Computed values

| Formula | System | Functional | Remark | Result |
|---|---|---|---|---|
| bare amorphous InGaZnO4 | O atom (bonded to Mo, and to Ga of the surface) of intact adsorbed MoO2Cl2, coverage 0.86 per nm² | r2SCAN ΔSCF on r2SCAN+rVV10 geometries | not checked against measurements; one small patch, and a learned potential made the glass; partly dissociated, with a bond stretched by over 18%; at best metastable, as a reacted form is lower | O 1s BE shift, initial-state part (reference: O bonded to Mo in gas-phase MoO2Cl2) 0.30 eV |
| hydroxylated (101) surface of α-cristobalite SiO2, 4.9 OH nm⁻², all single silanols | reaction O-SiH2I* + OH → O-SiH2(OH)* + I (ligand's substitution by a radical; following O-H* + SiH2I2 → O-SiH2I* + HI; the grafted Si is bonded to one O of the surface), surface cell area 1.63 nm² | HSE06-D3(BJ)//r2SCAN+rVV10 with a CCSD(T) cluster correction | not checked against measurements; no saddle was found | maximum uphill energy along the full pathway through desorption, from any state to any later one 0.17 eV |
| interstitial H in amorphous In-Ga-Zn oxide (In:Ga:Zn = 3:2:1) | 174-atom sample no. 1 | HSE06 (relaxed in HSE06) + transition-state theory with r2SCAN prefactors | a learned potential made the glass; the activation energy is too high, to judge by measurements | E_a of defect diffusion in charge state +1, 100–400 °C 1.26 eV; base-10 logarithm of the diffusivity prefactor D_0 in cm²/s in the +1 charge state, 100–400 °C -1.1 |
| single Fe atom on freestanding monolayer 1H-MoTe2 with an O_Te substitutional defect in the upper face | saddle-point geometry for through-sheet diffusion | r2SCAN+rVV10 | - | height relative to the layer mid-plane (negative below) -1.47 angstrom; electrons lost by Fe according to Bader charge analysis 0.24 e; μ_Fe (Hirshfeld) 2.11 μB; total magnetic moment 2 μB; shortest Fe-Mo distance 2.12 angstrom; shortest Fe-Te distance 2.42 angstrom |
| pristine monoclinic HfO2(001) | etch step CH2F2(g) → CH2F (on 1 Hf and 1 O) + F (on 2 Hf) (CH2F2 breaking its C-F bond), surface unit cell of 1.06 nm² | RPBE//r2SCAN+rVV10 | not checked against measurements; the surface is metastable, as it has a lower form | ΔE‡ relative to the adsorbed state 1.16 eV; ΔE_TS (relative to the separated reactants) 1.17 eV; barrier height for the reverse reaction 3.34 eV |
| gaseous Rh(OH)⁻ | doublet, anion of: hydroxorhodium | ωB97X-D3(BJ) | a ground state's spin is unsure | internuclear separation R(Rh–O) 2.012 angstrom |
| clean W(110) | C atom (in C10H10Hf; bonded to H and 2 C, and to 2 W of the surface; one of 2 alike) of reacted HfCp2Me2 (split into C10H10Hf (on W) and 2 × CH3 (on W)), surface coverage 0.88 nm⁻² | r2SCAN on r2SCAN+rVV10 geometries | other products may be lower | Bader charge on C in the ground state -0.36 e; Q_Bader of C (final state, incl. core-hole charge) -1.18 e; screening electrons gained by the adsorbate with the core hole (Bader count, which overstates charge transfer) 0.85 |
| amorphous Si3N4 with 4.3 NH2 and 4.3 NH per nm² | reaction N-H* + Ru(EtCp)(NC4H4) → N-Ru(EtCp)* + pyrrole (Ru(EtCp)(NC4H4) = (ethylcyclopentadienyl)(pyrrolyl)ruthenium), 1.16 nm² cell, gas at 10 Pa | transition-state theory on rev-vdW-DF2//r2SCAN+rVV10 | this method missed its lab check on sticking probabilities; its edge-sharing tetrahedra may be unusually reactive; one patch of a glass that a learned potential made; the slab has a lower form | k_B T² d ln k/dT for the reaction from the adsorbed state at 250 °C 1.07 eV; log10 of the forward rate constant from the adsorbed state (s⁻¹) at 250 °C 1.9; log10 of the probability of reaction per gas-surface collision at 250 °C -13.9 |
| clean Ru(0001) | N atom (in NH2; bonded to 2 H, and to 2 Ru of the surface; one of 2 alike) of the adsorbed product of the step N2H4 → NH2* + NH2* (N2H4 dissociates at its N-N bond), surface coverage 0.99 nm⁻² | RPBE ΔSCF on r2SCAN+rVV10 geometries | not checked against measurements; the product may have lower forms | N 1s XPS chemical shift vs. N bonded to 2 H and N in N2H4 vapor with the adsorbate-free substrate's work function added -3.00 eV |
| amorphous SiOCN with 11% H (modelled as Si40O40N18C10H14) | reaction Si-C + NH3 → Si-NH2 + H-C of one molecule with one Si-C bond, at one 1.88 Å bond picked as typical, with the attacked Si bonded to 2 O, 1 N and 1 C, and the leaving C to 2 H and 2 Si at angles of 106°, 106° and 129° to the bond, with the molecule beside it, before it reacts | r2SCAN+rVV10 | the glass is a bond-switching model | Bader charge on the attacked Si atom 3.10 e; Bader charge of the leaving carbon -1.47 e; Bader charge on the N atom of the molecule -1.19 e; Bader charge on the transferred H atom 0.40 e |
| amorphous AlF3 | reaction AlCl* + F* + SiCl4(g) → AlCl2* + SiFCl3(g) at a top Al atom (originally bonded to 5 F), 1.39 nm² cell | RPBE//r2SCAN+rVV10 | not checked against measurements; one site of one small amorphous model | ΔE of ligand uptake 0.03 eV |
| the gas-phase dissociation SiN → Si + N | parent molecule: silicon mononitride | r2SCAN-D4//ωB97X-D3(BJ) | not checked against measurements | bond dissociation energy at 0 K 4.53 eV |
| bare TiN(100) | reaction [C4H9S]* + Mo(NMe2)4 → NMe2* + [C4H9S]Mo(NMe2)3 (Mo(NMe2)4 = tetrakis(dimethylamido)molybdenum) at a full inhibitor layer of butanethiol (bound by BuSH → C4H9S* + ½ H2; 5.6 per nm²), less one molecule per cell,, 1.78 nm² cell, gas at 10 Pa | transition-state theory on rev-vdW-DF2//r2SCAN+rVV10 | not checked against measurements; from a constrained structure, not a true saddle; its electronic state is in doubt; the final products' energy is unknown; the reference layer relaxed to a lower form; with estimated vibrations | log10 of the net turnover frequency in s⁻¹ at 150 °C, neglecting competing reactions -48.6; log10 of the net turnover frequency in s⁻¹ at 250 °C, neglecting competing reactions -40.6; log10 of the net turnover frequency in s⁻¹ at 350 °C, neglecting competing reactions -35.2 |
| CF3COOH on an amorphous Al2O3 film surface with [OH] = 7.2 nm⁻² | coverage 0.90 per nm², reacted: split into C2O2F3 (on Al) and H (on O), 1 O-H bond opened | HSE06-D3//r2SCAN+rVV10 | not checked against measurements; one small patch, and a learned potential made the glass; the surface is metastable, as it has a lower form; other products may be lower | reactive adsorption energy E_ads vs. gas-phase adsorbate (more negative = stronger binding) -1.70 eV |
| amorphous oxide with a metal composition of In:Ga:Zn = 10:1:1 | O atom (bonded to 4 In; 2.65 Å from the defect) at an O vacancy holding one H (charge +1; as H on metal; the missing O was bonded to 3 In; nearest metals In at 1.9 Å, In at 2.2 Å, In at 2.8 Å, In at 3.3 Å and In at 3.6 Å) | LAK on r2SCAN geometries | such values missed their lab check; a learned potential made the glass | ¹⁷O QCC (C_Q) 2.20 MHz |
| non-crystalline HfAl2O5 | one H2O molecule | transition-state theory on PBE0-D3(BJ) on r2SCAN+rVV10 geometries | not checked against measurements; a learned potential made the glass; may hold only below about 10^-1 Pa; for the intact gas, which may also react with the glass; may be too low, as a cell with no path isn't counted; uncertain by an order of magnitude or more; a real film may be far more permeable; in some cells the gas reacts beyond the saddle | dilute-gas permeability at 25 °C (log10 of the value in mol/(m s Pa), median of 2 cells) -46.0 |
| breakdown of CHCHCH already adsorbed on copper (111) into C2H2* and CH* | - | optB88-vdW//rev-vdW-DF2 | the same calculation in rev-vdW-DF2 missed its lab check | activation energy from the adsorbed reactant 1.64 eV |
| acetic acid adsorbed on Si(100)-(2×1), with one NH2 and one H on each dimer, and every NH2 on the same side of the row | undissociated, 0.85 molecules/nm² | r2SCAN+rVV10 | at best metastable, as a reacted form is lower in r2SCAN+rVV10 | surface deformation energy 0.08 eV; distortion energy of the adsorbate, E_dist,ads 0.09 eV; interaction energy (E_int) of the distorted fragments, adsorbate and surface -0.92 eV; nonlocal vdW term of the adsorption energy -0.18 eV |
| an adlayer of dmbd on Al-terminated RuAl(100) | 1.61 nm² cell, dmbd: 2,3-dimethylbutadiene | rev-vdW-DF2 | not checked against measurements; at best metastable in rev-vdW-DF2; a forced packing, past saturation | mean energy of adsorption per adsorbed species at 5.0 nm⁻² (more negative = stronger binding, zero = unbound) 0.58 eV |
| hexagonal gallium mononitride | (F_N + As_N) complex, charge +2, atom: Ga with 2 N at 1.87 Å, 1 As at 2.23 Å and 1 F at 2.28 Å, 2.2 Å from the defect | PBEsol ΔSCF on r2SCAN geometries | such values missed their lab check, which had only other elements | Ga 2p core-level binding energy shift from the defect-free crystal 1.34 eV |
| gaseous IrOF2 | name: difluorooxoiridium | ωB97M-V//ωB97X-D3(BJ) | - | spin multiplicity of the lowest electronic state 2 |
| parallel-stacked PtSe2 (top)/ZrS2 (bottom) bilayer in the AbC AbC configuration | stacking sequence read from the bottom up, capital letters denote anions, lattice-matched by strain | HSE06 on r2SCAN+rVV10 geometries | not checked against measurements | vacuum-aligned VBM at Γ (upper-side vacuum) -6.091 eV; wavefunction weight on layer 1 from the bottom at the valence band edge E_v 0.00 %; wavefunction weight on layer 2 from the bottom at the valence band edge E_v 100 %; conduction band edge at M with respect to the vacuum level above the slab -5.135 eV; CBM weight on layer 1 from the bottom 99 %; CBM weight on layer 2 from the bottom 1 % |
| reaction RhO(hfac)* → Rh(hfac)* + O* on Rh(111) | hfac: hexafluoroacetylacetonate | r2SCAN+rVV10//rev-vdW-DF2 | this method puts whole depositions too far uphill; the slab's lower magnetic state isn't used | energy change of the surface reaction, each species adsorbed on its own 0.22 eV |
| bond-breaking step that turns adsorbed NH2 into adsorbed NH plus hydrogen adatom on Co/Si-terminated CoSi(100) | - | harmonic transition-state theory on rev-vdW-DF2 | this method missed its lab check on barriers | base-10 logarithm of the forward reaction rate constant in s⁻¹ at 200 °C -1.0; base-10 logarithm of the forward reaction rate constant in s⁻¹ at 300 °C 1.5; base-10 logarithm of the forward reaction rate constant in s⁻¹ at 400 °C 3.3; common logarithm of the rate constant of the back reaction in s⁻¹ per site, at 300 °C and unit coverages 5.7 |
| oxygen vacancy in amorphous In–Ga–Zn–O (In:Ga:Zn = 4:2:3) | 168-atom cell, configuration 2 | DD-PBE0 + transition-state theory with r2SCAN prefactors | a learned potential made the glass; not checked against measurements | log10 of the defect diffusion coefficient in cm²/s for charge state +2 at 100 °C -17.3; log10 of the defect diffusion coefficient in cm²/s for charge state +2 at 200 °C -13.9; log10 of the defect diffusion coefficient in cm²/s for charge state +2 at 300 °C -11.7; log10 of the defect diffusion coefficient in cm²/s for charge state +2 at 400 °C -10.1 |
| one Pt atom on a substrate-free 1T-TiS2 single layer with an isolated S vacancy in the upper atomic plane of S | - | RPBE on r2SCAN+rVV10 geometries | not checked against measurements | energy barrier for penetration through the sheet from above, measured from the landing site 1.97 eV; penetration barrier from below, relative to the landing site 1.64 eV |
| gas-phase dissociative electron attachment e⁻ + Ge(OEt) → Ge⁻ + OEt | - | CCSD(T)//ωB97X-D3(BJ) | not checked against measurements; a structure keeps a stray imaginary mode | thermochemical threshold at 0 K 2.44 eV |
| the gas-phase reaction Zn(NEtMe)2 + NH3 → Zn(NH2)(NEtMe) + HNEtMe | - | CCSD(T)//PBE0-D3(BJ) | not checked against measurements | molar enthalpy of reaction, Δ_rH_m, at 298 K 3.6 kJ mol⁻¹ |
| SnO2 (P42/mnm) with a substitutional tantalum concentration of 1.7×10²¹ cm⁻³ (6.25% of the tin positions) | neutral dopants on a regular lattice, r2SCAN cell of the dopant-free crystal, SOC off | r2SCAN | the same calculation in HSE06 missed its lab check | conductivity effective mass along c (pristine host, rigid-band model, same electron density) 0.399 m0; Drude effective mass transverse to the c axis of the dopant-free host with the same number of electrons in rigid bands 0.489 m0 |
| reaction NbCp(CO)4(g) + 2 SiH3CH3(g) → NbSi2(s) + 5/3 CH3CCH(g) + 4 CO(g) + 7/6 H2(g) + 2 CH4(g) | - | RPBE//rev-vdW-DF2 | this method missed its lab check, putting depositions too far uphill | electronic reaction energy ΔE_r 2.99 eV; ΔG_rxn (200 °C, each gas at 1 bar) -1.00 eV; ΔG_rxn (300 °C, each gas at 1 bar) -1.79 eV; ΔG_rxn (400 °C, each gas at 1 bar) -2.58 eV |
| unsupported (001) nanosheet comprising 6 cationic layers of orthorhombic Pca21-Hf0.5Zr0.5O2 | [001] polar axis, layer-by-layer Hf/Zr ordering, O → 2 F exchange on both faces (2 per face per 26 Å²), faces assigned by as-cut polarity | r2SCAN on r2SCAN+rVV10 geometries | not checked against measurements; the film left that phase as it relaxed, and what it became depends on the search | slab excess energy over the bulk crystal and isolated HF and H2O at 0 K, divided by the combined area of both faces -1.605 J/m2; ΔE vs. bulk m-phase (P21/c) and free HF and H2O at 0 K -386.3 meV per cation; E_vac(P+ face) − E_vac(P− face) 0.00 eV |
| amorphous oxide with a metal composition of In:Ga:Zn = 3:1:2 | H on metal at an O vacancy holding two H (charge 0) | r2SCAN | such values missed their lab check, which had only other elements; a learned potential made the glass; some sites include a lasting rearrangement of the glass | magnitude of the ²H NQCC C_Q, 10-site average 0.059 MHz; lowest absolute value of C_Q(²H) across 10 sites 0.036 MHz; unsigned quadrupolar coupling C_Q of the ²H nucleus, greatest value among 10 sites 0.088 MHz; ²H NQCC (C_Q) magnitude scatter (1σ, N = 10 sites) 0.015 MHz |